Simulation summary

One impact of a neutral 25 eV Ne atom on pristine W(110) (incidence along the surface normal, lateral distance 0.87 Å to an W atom at the top and 0.84 Å to an W atom 2.1 Å below the top, slab temperature 0 K) was studied in r2SCAN molecular dynamics (remark: one trajectory, not a mean), where its outgoing kinetic energy of the scattered neon projectile equals 18.88 eV, its fraction of incident energy retained by the reflected Ne equals 75.5 %, its θf (scattered Ne, from normal) equals 46 deg and its scattering angle of reflected Ne relative to the incident direction equals 134 deg.